Computed values

Within DFT-PBEsol, the (001) surface of Pd4Au (Immm) (6.9 Å film) is found to have a density of states within about 0.2 eV of the Fermi energy of 1.979 states/eV per atom.

Within DFT-r2SCAN, a neutral I vacancy in Rb2NbBr4I2 (I4/mmm) (36-atom cell) is found to have an average outward movement of the atoms coordinating the defect site of 0.251 Å and a maximum change in position of a host atom of 0.251 Å.

A neutral Ar interstitial in AgGaSe2 (P-4m2) (32-atom cell) was studied in DFT-HSE06, where its computed widest band gap in the vicinity of the Fermi level equals 0.952 eV and its computed HOMO-LUMO gap equals 0.952 eV. Measurements on undoped AgGaSe2 (chalcopyrite, I-42d) find a band gap of 1.83 eV (300 K).

BaPtP₂ (P2/m) was studied in DFT-r2SCAN, where its a equals 4.584 Å, its lattice constant b equals 3.918 Å and its lattice parameter c equals 5.281 Å.

Mg3La2Pd2 (C2/m) was studied in DFT-PBEsol, where its density of states within about 0.2 eV of the Fermi energy equals 0.656 states/eV per atom, its VRH shear modulus G equals 24.67 GPa, its Young's modulus (Voigt–Reuss–Hill average) equals 65.29 GPa, its Poisson's ratio from the Hill-averaged bulk and shear moduli equals 0.323, its polycrystalline P-wave velocity equals 4.040 km s⁻¹ and its transverse acoustic velocity v_T in polycrystalline form equals 2.064 km s⁻¹.

Within DFT-HSE06, BaCaAs2 (P-6m2) is found to have a formation energy of -1.22 eV atom⁻¹.

Within DFT-r2SCAN, the (100) surface of K2CuNbSe4 (Fddd) (7.1 Å film) (remark: doubtful: a missing or small moment may come from starting with too little spin, or none) is found to have a computed E_gap of 0.00 eV.

A (100) slab of RbBa₂TaO₅ (Immm) (4.0-Å-thick slab) was studied in DFT-HSE06, where its E_surf equals 0.38 J/m².

Within DFT-HSE06, ordered MnBr₀.₅I₂.₅ (Amm2) is found to have a computed E_gap of 0.00 eV.

Within DFT-r2SCAN, neutral Nᵢ in Pt₅TlP (P4/mmm) (periodic cell with 28 atoms) is found to have a density of states within about 0.4 eV of the Fermi energy of 0.305 states/eV per atom.

Within DFT-PBEsol, neutral V_Cu in a sheet of CuSO₄ (24-atom cell, chemical potentials of the pure elements) is found to have a formation enthalpy of 1.34 eV.

Within HISS, a (010) slab of Cs₂AgCuO₄ (Amm2) (7.8-Å-thick slab) is found to have a computed E_gap of 3.24 eV.

Within PET-OMat-S (machine-learned potential), Fe5Pt4Ni (Pmmm) is found to have a cell volume per atom of 12.9 A^3/atom.

Within DFT-r2SCAN, neutral Oᵢ in Hf₂Rh₆C (Fm3̄m) (periodic cell with 36 atoms) is found to have a density of states within about 0.4 eV of the Fermi energy of 0.562 states/eV per atom.

A (112̄0) slab of Mn₄GaC₂As (P6̄m2) (5.8-Å-thick slab) was studied in DFT-HSE06, where its computed E_gap equals 0.00 eV.

Within DFT-HSE06, MgRuAs (P6̄2m) is found to have a computed E_gap of 0.00 eV.